Calculations on NiSiP2 [P-4m2, #115] with MS1 yield a density of states within about 0.4 eV of the Fermi level of 0.397 states/eV per atom.
Calculations on Rh2Zn4GeSi(11-20) [P-6m2, #187] (8.1 Å film) with GGA-PBEsol yield a work function of 4.7 eV.
Calculations on MoSi2-type Ti2Pd with HISS yield a density of states within about 0.4 eV of the Fermi level of 0.481 states/eV per atom.
With r2SCAN+rVV10, we obtain for Sr2NiCu(10-10) [P6_3/mmc, #194] (10.8 Å film) a density of states within about 0.2 eV of the Fermi level of 0.575 states/eV per atom.
Calculations on HfZrTa2W4C8 [P-1] with PET-OMAD-S (machine-learned potential) yield a shear modulus (Hill average) of 178.1 GPa, a Young's modulus (Hill average) of 447.5 GPa, a highest zone-centre vibration of the computed cell of 740.7 cm⁻¹, an energy of mixing from HfTaW2C4 and ZrTaW2C4 in the C2/m structure of 0.011 meV/atom, a Poisson's ratio (Hill average) of 0.257 and a longitudinal speed of sound in a polycrystal of 6.247 km/s.
With PET-OMat-S (machine-learned potential), we obtain for the (100) surface of LaFeIrSi2 [I-4m2] (8.1 Å film) a surface energy of 1.7 J/m².
Calculations on V_Ga^0 (site 1 of 3) in In4Ga3AlAs8 [Pm, #6] (32-atom cell) with r²SCAN yield a calculated gap between filled and empty levels of 0.000 eV.
With HSE, we obtain for a neutral Mg vacancy (8-fold site) in Mg4Rh2AuCu [R-3m] (32-atom cell, from the pure elements) (remark: doubtful: it includes the strain energy of another functional's geometry) a defect formation energy of 2.3 eV.
With GGA-PBEsol, we obtain for Co_Mn in Rb2MnF5 [P4/mmm, #123] (1 in 4) (remark: doubtful: the moment doesn't fit the electron count, so bands are partly filled on this k-mesh) a net spin moment of the cell of 0.710 μB and a largest spin moment on one atom of 3.258 μB.
Calculations on V_Sb^0 (site 4 of 4) in FeNiSb6 [C2/m, #12] (32-atom cell, from the pure elements) with SG4 (remark: doubtful: it includes the strain energy of another functional's geometry) yield a defect formation energy of 3.2 eV.
Calculations on InAl3P3Sb(11-20) [R3m, #160] (4.1 Å film) with DFT-LDA yield an ionization potential of 5.8 eV.
Calculations on V_Ga^0 in SrGa2S2Se2 [Cccm, #66] (42-atom cell) with DD-PBE0 yield a calculated widest gap near the Fermi level of 1.315 eV, a net spin moment of the cell of 1 μB and a largest spin moment on one atom of 0.355 μB.
Calculations on InGaSeTe [P6_3mc, #186] with PET-MAD-S 1.6+D3(BJ) (machine-learned potential) (remark: without LO-TO splitting) yield a top optical phonon of 257 cm⁻¹.
Calculations on N_O (next to 2 In and 1 Sc) in K2ScInO4 [P2/m, #10] (1 in 16) with GGA-PBEsol (remark: doubtful) yield a calculated widest gap near the Fermi level of 2.062 eV.
Calculations on Ga2AlN2P [P63mc] with HISS yield a density of states within about 0.4 eV of the Fermi level of 0.015 states/eV per atom.
With DFT-LDA, we obtain for a 2D sheet of ordered W0.5Mo0.5S2 [Pc, #7] (2 layers) an ionization potential of 5.7 eV.
With HSEsol, we obtain for Hg2ZnSTe2(100) [I-4m2, #119] (6.5 Å film) a calculated band gap of 1.4 eV.
Calculations on P_Sb^0 (site 6 of 6) in In2Ga2PSb3 [Cm, #8] (48-atom cell) with HSE yield a calculated gap between filled and empty levels of 0.000 eV.
Calculations on Ti4ZnGe7 [I-4m2, #119] with PET-OMat-S (machine-learned potential) yield an energy of formation of -0.4 eV per atom.
Calculations on ScAlGe(100) [C2/m, #12] (16.4 Å film) with DFT-LDA yield a density of states within about 0.2 eV of the Fermi level of 0.515 states/eV per atom.
With GGA-PBEsol, we obtain for Co_Ni in δ-Al3Ni2 [P-3m1, #164] (1 in 18) a density of states within about 0.4 eV of the Fermi level of 0.298 states/eV per atom.
With r2SCAN+rVV10+SOC, we obtain for YCoAl2(001) [Cmcm, #63] (7.0 Å film) a work function of 4.1 eV.
With GGA-PBEsol, we obtain for Pt_i^0 in PtSe [P4_2/m, #84] (32-atom cell, Pt-rich) a defect formation energy of 2.8 eV.
With WC, we obtain for tetragonal sodium aluminum hydride(101) (4.5 Å film) an ionization potential of 6.3 eV.
With r²SCAN, we obtain for V_Al^0 (site 5 of 5) in In2Al5As7 [Cm, #8] (42-atom cell, from the pure elements) a defect formation energy of 4.5 eV.
Calculations on Sn_i^0 in GeSi3C3Sn [P1, #1] (32-atom cell) with GGA-PBEsol yield a density of states within about 0.4 eV of the Fermi level of 0.161 states/eV per atom.
With BEEF-vdW, we obtain for the (10-10) surface of Mg4AuZn3 [R-3m] (5.3 Å film) (remark: doubtful: it includes the strain energy of another functional's geometry) a surface energy of 0.8 J/m².
With GGA-PBEsol, we obtain for Ca2LaInS4 [P2/m, #10] an energy of formation of -1.7 eV per atom.
With HSE, we obtain for PbCdSn2Te4(010) [C2/m, #12] (8.8 Å film) (remark: doubtful: it includes the strain energy of another functional's geometry) a surface energy of 0.2 J/m².
Calculations on Si_Sn^0 (next to 4 Ge) in SnGe4Si [Pm, #6] (24-atom cell, from the pure elements) with PET-OMat-S (machine-learned potential) yield a defect formation energy of 0.0 eV.
With r²SCAN, we obtain for Mg_i^0 in spinel magnesium indium selenide (28-atom cell, from the pure elements) a defect formation energy of 0.2 eV.
With GGA-PBEsol, we obtain for N_O (6-fold site) in Ca4O3F2 [C2/m, #12] (1 in 9) a substitution energy of 5.6 eV.